{"formula": "Cr2CuV", "sg": "Cmme, #67", "xc": "r2SCAN meta-GGA", "largest atomic magnetic moment [μB]": 2.46, "magnetization [T]": 0.00, "abs(P(EF)) [%]": 0.00}
{"formula": "CuCoInO4", "sg": "Amm2", "xc": "r2SCAN+U", "largest atomic magnetic moment [μB]": 2.52}
{"formula": "Ti2TaO6", "sg": "P-421m", "xc": "r2SCAN+U", "largest atomic magnetic moment [μB]": 0.66, "magnetization [T]": 0.12, "energy by which FM order is favored over the best competing order [meV per magnetic atom]": 79}
{"formula": "Sr2Gd2O5", "sg": "Pbam", "xc": "r2SCAN meta-GGA", "remark": "the magnetic order is undecided", "largest atomic magnetic moment [μB]": 6.87}